DFT results

Task: estimate the PBEsol ΔSCF on r²SCAN+rVV10 geometries result for a Hf atom (in ClHf; bonded to Cl, and to 3 O of the surface) of the adsorbed product of the step O-H* + (O)2HfCl2* → (O)3HfCl* + HCl (earlier: HfCl4 binds at O-H and loses Cl as HCl, then the grafted group loses Cl as HCl to another O-H) on amorphous SiO2 with 4.1 OH groups/nm² (θ = 0.69 nm⁻²) (remark: its lab check passed, but had no case like this; one small patch, and a learned potential made the glass; the surface is metastable, as it has a lower form; its calibration, in a metal, may not carry over; the product may have lower forms; less sure for a transition metal in a compound).
Answer: core-level Hf 4f7/2 binding energy (from the vacuum level of the adsorbate-free surface, calibrated to one measured line) 22.86 eV

Q: What does PBEsol ΔSCF on r²SCAN+rVV10 geometries give for a surface Hf atom (bonded to 4 O and 4 F; 2.4 Å below the adsorbate-free surface's top heavy atom; one of 3 alike) beside intact adsorbed SiMe3(NMe2) on fluorinated monoclinic HfO2(-111) surface (18.3 F/nm²) (θ = 0.76 nm⁻²) (remark: its lab check passed, but had no case like this; the surface is metastable, as it has a lower form; its calibration, in a metal, may not carry over; a bond of the surface opens; less sure for a transition metal in a compound)?
A: The core-level Hf 4f7/2 binding energy (from the vacuum level of the adsorbate-free surface, calibrated to one measured line) is 24.13 eV.

Q: What does r²SCAN ΔSCF on r²SCAN+rVV10 geometries give for a Hf atom (in C6H18HfN3; bonded to 3 N, and to 2 O of the surface) of reacted Hf(NMe2)4 (split into C6H18HfN3 (on Mo and O) and C2H6N (on Mo)) on Mo(110)-(2×1)-O (θ = 1/2, 3-fold hollow sites) (θ = 0.89 nm⁻²) (remark: its lab check passed, but had no case like this; its calibration, in a metal, may not carry over; other products may be lower; less sure for a transition metal in a compound)?
A: The core-level Hf 4f7/2 binding energy (from the Fermi level, calibrated to one measured line) is 15.57 eV.

Task: estimate the r²SCAN ΔSCF on r²SCAN+rVV10 geometries result for a Hf atom (in Cl3Hf; bonded to 3 Cl, and to 3 O of the surface) of the adsorbed product of the step O-H* + HfCl4 → O-HfCl3* + HCl on TiN(111) covered by 2/3 ML O + 1/3 ML OH, both on the N sites that continue the bulk lattice (θ = 1.08 nm⁻²) (remark: its lab check passed, but had no case like this; an idealized termination; its calibration, in a metal, may not carry over; the product may have lower forms; less sure for a transition metal in a compound).
Answer: core-level Hf 4f7/2 binding energy (from the Fermi level, calibrated to one measured line) 16.81 eV

Task: estimate the r²SCAN ΔSCF on r²SCAN+rVV10 geometries result for a Hf atom (in C9H17HfN2; bonded to 2 N and 5 C, and to N of the surface) of the adsorbed product of the step N-H* + HfCp(NMe2)3 → N-Hf(C5H5)(NMe2)2* + HNMe2 on β-Si3N4(0001) (6.0 NH2/nm², 6.0 NH/nm²) (θ = 0.67 nm⁻²) (remark: its lab check passed, but had no case like this; its calibration, in a metal, may not carry over; the product may have lower forms; less sure for a transition metal in a compound).
Answer: core-level Hf 4f7/2 binding energy (from the vacuum level of the adsorbate-free surface, calibrated to one measured line) 19.78 eV

Q: What does r²SCAN ΔSCF on r²SCAN+rVV10 geometries give for a Hf atom (in C6H18HfN3; bonded to 3 N, and to 3 O of the surface) of the adsorbed product of the step Hf(NMe2)4 → Hf(NMe2)3* + NMe2* on bare, unpassivated (-111) surface of the monoclinic polymorph of ZrO2 (θ = 0.75 nm⁻²) (remark: its lab check passed, but had no case like this; its calibration, in a metal, may not carry over; the product may have lower forms; less sure for a transition metal in a compound)?
A: The core-level Hf 4f7/2 binding energy (from the vacuum level of the adsorbate-free surface, calibrated to one measured line) is 20.92 eV.

Q: What does HSE06 ΔSCF on r²SCAN+rVV10 geometries give for a Hf atom (in C3H9HfO3; bonded to 3 O, and to 3 O of the surface) of the adsorbed product of the step O-H* + Hf(OMe)4 → O-Hf(OMe)3* + MeOH on hydroxyl-covered (0001) face of alpha-Al2O3 bearing 15.3 bridged OH groups per square nanometre (θ = 0.73 nm⁻²) (remark: its lab check passed, but had no case like this; its calibration, in a metal, may not carry over; the product may have lower forms; less sure for a transition metal in a compound)?
A: The core-level Hf 4f7/2 binding energy (from the vacuum level of the adsorbate-free surface, calibrated to one measured line) is 19.92 eV.

Task: estimate the HSE06 ΔSCF on r²SCAN+rVV10 geometries result for a Hf atom (in Cl2Hf; bonded to 2 Cl, and to 4 O of the surface) of the adsorbed product of the step HfCl3* → HfCl2* + Cl* (earlier: HfCl4 dissociates at its bond to Cl) on ZnO(10-10) (wurtzite, clean surface) (θ = 0.75 nm⁻²) (remark: its lab check passed, but had no case like this; its calibration, in a metal, may not carry over; the product may have lower forms; less sure for a transition metal in a compound).
Answer: core-level Hf 4f7/2 binding energy (from the vacuum level of the adsorbate-free surface, calibrated to one measured line) 21.91 eV